DFT results

Formula, Symmetry, System, Functional, "Relative coherence contribution to the lattice thermal conductivity at 300 K (BTE, HSE06, mass of one element modified) [%]", "Relative contribution of four-phonon processes to the scattering of heat-carrying modes at 300 K, from the HSE06 Boltzmann transport equation with the atomic mass of one element modified [%]", "50% heat accumulation mean free path Λ50 at 300 K from the Boltzmann transport equation (HSE06, mass substitution on one element) [nm]", HSE06 phonon BTE thermal conductivity in the a direction at 300 K with a modified mass for one atomic species [W/(m·K)], Lattice thermal conductivity along the b axis at 300 K from the Boltzmann transport equation in HSE06 with the atomic mass of one element changed [W/(m·K)], HSE06 phonon thermal conductivity in the c direction at 300 K from the Boltzmann transport equation with the mass of one atomic species changed [W/(m·K)]
Ca2SiO4, P-3m1, "temperature: 300, mass of: Si, mass: 72.6", "Boltzmann equation in the hybrid HSE06, with Si's mass set to 72.6", 9.26, 14.1, 9.8, 2.56, 2.56, 6.46